V5Al4 (I4/mmm), -0.5% biaxial strain in the (110) plane / PBEsol / density of states within about 0.2 eV of the Fermi level: 0.586 states/eV per atom / energy relative to the unstrained cell: 0.641 meV/atom / mean in-plane stress, positive in tension: -1.402 GPa